Calculated properties

Q: What does DFT-r2SCAN give for Al$_{4}$O$_{5}$ (C2/c)?
A: The computed smallest direct band-gap energy E$_{g}$,dir is 2.98 eV.

Q: What does r²SCAN+U give for CoO$_{6}$RuZr (Pna2$_{1}$)?
A: The computed smallest direct band-gap energy E$_{g}$,dir is 0.94 eV.